Calculated properties

WC gives cubic CaLaZnIn (#216) a mean density of states in a window of roughly ±0.2 eV centred on E_F of 0.529 states/eV per atom and a Fermi-surface average of v_F of 4.194 10⁵ m/s.
r²SCAN+SOC predicts that orthorhombic W2Ru3Ag3 (#38) has a mean density of states in a window of roughly ±0.2 eV centred on E_F of 0.578 states/eV per atom.
HSE03+SOC predicts that orthorhombic Ba2Ni2SnSbGe4 (#38) (constrained to the Ba2Pt2SnSbGe4 lattice) has a mean density of states in a window of roughly ±0.2 eV centred on E_F of 0.338 states/eV per atom.
HSE06 gives rhombohedral LaLuPS (#160) a mean density of states in a window of roughly ±0.2 eV centred on E_F of 0.292 states/eV per atom and a Fermi-surface average of v_F of 7.627 10⁵ m/s.
LDA gives cubic Pd7Te (#225) a mean density of states in a window of roughly ±0.2 eV centred on E_F of 1.331 states/eV per atom.
LDA (VWN)+SOC gives cubic NbPt2 (#227) (constrained to the NbCo2 lattice) a mean density of states in a window of roughly ±0.2 eV centred on E_F of 0.801 states/eV per atom.
GGA-PBEsol predicts that monoclinic BaNi2Al2 (#12) (constrained to the BaNi2Ga2 lattice) has a mean density of states in a window of roughly ±0.2 eV centred on E_F of 0.699 states/eV per atom, a ħω_p (directional average) of 4.047 eV and a mean ρ_0 × λ over crystal directions of 13.66 10⁻¹⁶ Ω m².
LDA predicts that tetragonal Ba2ZnAl7 (#115) (remark: doubtful) has a mean density of states in a window of roughly ±0.2 eV centred on E_F of 0.311 states/eV per atom.